Simulation summary

- extra Ni atom in organosilicate glass (SiCOH) with one methyl group to each Si, mean over cells' lowest sites: r2SCAN+rVV10 on r2SCAN geometries (remark: not checked against measurements; the glass is a bond-switching model) (+/2+) CTL above the VBM 0.75 eV, (0/+) CTL above the VBM 3.13 eV, acceptor ionization energy (−/0) 4.97 eV
- zircon-type ZrSiO₄, Niᵢ: r2SCAN with HSE06 band edges (remark: a lower state may be missing; less sure for a partly filled d or f shell; an unsure finite-size correction; the host's gap may be too narrow) (2+/3+) CTL above the VBM 0.69 eV, (2+/3+) CTL below the CBM 5.76 eV
- tetragonal BaTiO3 [P4mm], vanadium (V, which isn't a vacancy) on Ti's site: HSE (remark: the perfect host is probably unstable at 0 K; less sure for a partly filled d or f shell; the host's gap is unsure; this method missed its lab check) (0/+) CTL above the VBM 1.98 eV, donor ionization energy (0/+) 1.37 eV, acceptor ionization energy (−/0) 2.36 eV, (−/0) CTL below the CBM 0.98 eV, (2−/−) CTL above the VBM 2.97 eV, (2−/−) CTL below the CBM 0.38 eV
- alpha-quartz SiO₂, F_{O}–Sn_{Si} complex, net spin 1 μB at charge 0 and 0 μB at charge -1, in a metastable form at charge -1: HISS (remark: it has rearranged away from the named sites; this method missed its lab check) acceptor ionization energy (−/0) 5.33 eV, (−/0) CTL below the CBM 3.64 eV